DFT results

Formula; Case; Functional; Remark; Result
hydroxylated (101) face of α-cristobalite SiO2 with 4.9 OH nm⁻² present as single silanols; "band of the O-H stretch of weakly hydrogen-bonded OH bonded to Si (the lower in wavenumber of 2 such; 2 modes per cell) at the reacting site before the step O-H* + HfCl4 → O-HfCl3* + HCl, A_cell = 1.6 nm²"; rev-vdW-DF2; -; mean bond distance of the stretching bonds 0.981 Å
pristine Mo(110) slab; band of the symmetric Mo-C stretch of CH3 bonded to three Mo (one mode per cell) at the reacting site after the step InMe3 → InMe2* + Me*, A_cell = 1.1 nm²; r²SCAN+rVV10; the product may have lower forms; "mean bond distance of the stretching bonds 2.335 Å; Cartesian interatomic force constant along the bond 3.8 eV/Å²"
bare InAs(110); "band of the In-N stretch of N bonded to two C and In (mixed with the skeletal bend at N bonded to two C and In; one mode per cell) at the reacting site after the step SiMe3(NMe2) → SiMe3* + NMe2*, A_cell = 1.6 nm²"; rev-vdW-DF2; the product may have lower forms; mean bond distance of the stretching bonds 2.106 Å
hydroxylated monoclinic HfO2(-111), with 2.3 terminal OH and 2.3 bridging OH per nm²; "band of the C-C stretch of CH3 bonded to C (mixed with the rock of CH3 bonded to C; bend of CH bonded to two C and Ru; the lower in wavenumber of 2 such; one mode per cell) at the reacting site after the step O-H* + Ru(EtCp)(dmpd) → O-Ru(EtCp)* + Hdmpd (dmpd = 2,4-dimethylpentadienyl), 1.3 nm² cell"; rev-vdW-DF2; the product may have lower forms; mean bond distance of the stretching bonds 1.527 Å
amorphous InGaZnO4 surface carrying 6.9 × 10¹⁴ OH/cm²; band of the O-H stretch of hydrogen-bonded OH bonded to two Zn (one mode per cell) at the reacting site after the step O-SiH2(NEt2)* + H2O → O-SiH2(OH)* + HNEt2 (earlier: SiH2(NEt2)2 binds at O-H and loses NEt2 as HNEt2), A_cell = 1.2 nm²; rev-vdW-DF2; "one small patch, and a learned potential made the glass; the product may have lower forms"; mean bond distance of the stretching bonds 0.983 Å
hydroxylated α-Al2O3(0001), with 15.3 bridging OH per nm²; band of the O-H stretch of OH bonded to Hf (one mode per cell) at the reacting site after the step O-H* + O-Hf(OH)3* → (O)2Hf(OH)2* + H2O (earlier: HfCl4 binds at O-H and loses Cl as HCl, then H2O replaces the grafted group's Cl with OH, releasing HCl (three times)), 1.4 nm² cell; r²SCAN+rVV10; the product may have lower forms; "mean bond distance of the stretching bonds 0.959 Å; Cartesian interatomic force constant along the bond 51.4 eV/Å²"
bare GaAs(110); "band of the Ga-N stretch of N bonded to two C and Ga (mixed with the skeletal bend at N bonded to two C and Ga; the higher in wavenumber of 2 such; one mode per cell) at the reacting site after the step SiMe3(NMe2) → SiMe3* + NMe2*, A_cell = 1.4 nm²"; r²SCAN+rVV10; the product may have lower forms; "mean bond distance of the stretching bonds 1.873 Å; Cartesian interatomic force constant along the bond 14.1 eV/Å²; proportion of the band due to the named motion 50 %"
a-Si3N4 with NH2 and NH surface densities of 4.3 and 4.3 nm⁻²; band of the antisymmetric N-H stretch of hydrogen-bonded NH2 bonded to Si (one mode per cell) at the reacting site before the step N-H* + Hf(NMe2)4 → N-Hf(NMe2)3* + HNMe2, A_cell = 1.2 nm²; r²SCAN+rVV10; one small patch, and a learned potential made the glass; "mean bond distance of the stretching bonds 1.007 Å; Cartesian interatomic force constant along the bond 43.2 eV/Å²; H-bond contact distance between H and N 2.13 Å"
pristine Al(111) slab; band of the Al-Cl stretch of Cl bonded to Al (one mode per cell) at the reacting site after the step MoCl4* → MoCl3* + Cl* (earlier: MoCl5 dissociates at its bond to Cl), A_cell = 1.1 nm²; GGA-PBEsol; the product may have lower forms; mean bond distance of the stretching bonds 2.117 Å
saturated AlN(10-10) with one Al–OH bond per topmost Al and one N–H bond per topmost N; band of the antisymmetric Al-N stretch of NH bonded to three Al (one mode per cell) at the reacting site before the step O-H* + HfCl4 → O-HfCl3* + HCl, A_cell = 0.9 nm²; GGA-PBEsol; -; mean bond distance of the stretching bonds 1.897 Å
bare Si(100), with buckled dimers (p(2×2)); "band of the C-C stretch of CH3 bonded to C (mixed with the N-C stretch of CH2 bonded to C and N; N-C stretch of CH3 bonded to N; the 2nd highest in wavenumber of 3 such; one mode per cell) at the reacting site after the step Hf(NEtMe)4 → Hf(NEtMe)3* + NEtMe*, 1.2 nm² cell"; rev-vdW-DF2; the product may have lower forms; mean bond distance of the stretching bonds 1.528 Å
pristine Ru(0001) slab; band of the symmetric C-H stretch of CH3 bonded to three Ru (one mode per cell) at the reacting site before the step Me* → CH2* + H* (earlier: Me is adsorbed alone), A_cell = 1.0 nm²; GGA-PBEsol; -; mean bond distance of the stretching bonds 1.134 Å
(110) face of zinc-blende ZnS covered with one H2S per outermost zinc atom, with one in three molecules dissociated into SH and H; "band of the S-H stretch of weakly hydrogen-bonded SH2 bonded to Zn (the lower in wavenumber of 2 such; one mode per cell) at the reacting site after the step S-H* + MoO2Cl2 → S-MoO2Cl* + HCl, A_cell = 1.2 nm²"; r²SCAN+rVV10; the product may have lower forms; "mean bond distance of the stretching bonds 1.364 Å; Cartesian interatomic force constant along the bond 21.0 eV/Å²; H-bond contact distance between H and S 2.43 Å"
pristine W(110) slab; "band of the C-C stretch of CH bonded to two C and Ru (the lower in wavenumber of 2 such; one mode per cell) at the reacting site after the step RuCp2 → Ru(C5H5)* + C5H5*, A_cell = 1.1 nm²"; GGA-PBEsol; the product may have lower forms; mean bond distance of the stretching bonds 1.427 Å
clean Ge(100)-p(2×2) with buckled dimers; band of the Mo-O stretch of O bonded to Ge and Mo (one mode per cell) at the reacting site after the step MoO2Cl* → MoO2* + Cl* (earlier: MoO2Cl2 dissociates at its bond to Cl), A_cell = 1.3 nm²; rev-vdW-DF2; the product may have lower forms; mean bond distance of the stretching bonds 1.881 Å